{"compound": "H₂MnO₂", "system": "2D sheet, in-plane εxx = εyy = -1%", "method": "PBEsol", "remark": "without LO-TO splitting", "top zone-centre optical mode [cm^-1]": 3726}
{"compound": "HfSiO₄", "space_group": "F4̄3m", "system": "-0.75% isotropic strain within the (001) plane", "method": "HSE06@PBE", "calculated bandgap [eV]": 6.4, "measured": "unstrained HfSiO4 (amorphous): band gap = 6.0 eV"}
{"compound": "MgLi₂", "space_group": "Fd3̄m", "system": "+2% isotropic strain within the (001) plane", "method": "r2SCAN", "remark": "without LO-TO splitting", "top zone-centre optical mode [cm^-1]": 491}
{"compound": "CdBe₄STe₄", "space_group": "Imm2", "method": "PBE", "calculated bandgap [eV]": 2.2}